Simulation summary

Q: What does DFT-HSE06 give for substitutional C on the N site in beta-trisilicon tetranitride (charge 0, spin 1/2, on the N site with 3 Si at a mean 1.73 Å, about C3h symmetry, nucleus: N with 3 Si at 1.73 Å, 2.85 Å from the atom with the most spin, mean of 3 alike)?
A: The principal ¹⁴N hyperfine value (smallest in size) is -0.80 MHz, the principal ¹⁴N hyperfine value (middle in size) is -0.87 MHz, the principal ¹⁴N hyperfine value (largest in size) is -1.10 MHz and the core-polarization part of the isotropic ¹⁴N hyperfine coupling is 0.04 MHz.